Simulation summary

Q: What does r²SCAN+rVV10 give for Cs2AuSbBr6 (space group Fm-3m)?
A: The heat of formation is -1.12 eV/atom.

Q: What does derived from r²SCAN and from the RPA on formation and cohesion (on PBE's orbitals) give for Sc2NH3 (space group P-3m1)?
A: The RPA correction to the formation energy is 0.09 eV/atom.

Task: estimate the DFT-r2SCAN result for RbBrF4 (space group Amm2).
Answer: calculated bandgap 4.08 eV

Task: estimate the DFT-HSE06 result for Sr2NCl (space group R-3m).
Answer: calculated lowest direct bandgap 2.88 eV

Task: estimate the DFT-r2SCAN result for sodium vanadium hydride (NaV2H6) (space group P4/mmm).
Answer: crystal density 2.32 g/cm^3, decomposition energy (negative if stable) 180 meV atom⁻¹, cohesive energy Ec 2.79 eV/atom and DOS at EF 0.21 per eV per atom

Task: estimate the DFT-r2SCAN result for barite-type CaSO4.
Answer: net spin moment 0.00 μB per atom

Task: estimate the DFT-r2SCAN result for lead thorium oxide (PbTh3O7) (space group P21/m).
Answer: heat of formation -3.60 eV/atom

Q: What does r²SCAN+rVV10 with independent particles and HSE06's gap give for TaVH2Se4 (space group P-6m2) (gap: HSE06, wavelength: 589, thickness: 500)?
A: The IPA optical dielectric constant is 11.24.